Simulation summary

With HISS, we obtain for a near-interface C dangling bond backed by three Si, SiO$_{2}$ on the polar faces of 4H-SiC, model 3 (distance from interface 2 0.9 Å, within 4H-SiC, (000$\bar{1}$) C-face in contact with SiO$_{2}$) (remark: one site in one model; the same calculation in HSE06 failed its lab check) a (0/-1) charge transition level above the VBM of 4H-SiC of 2.37 eV.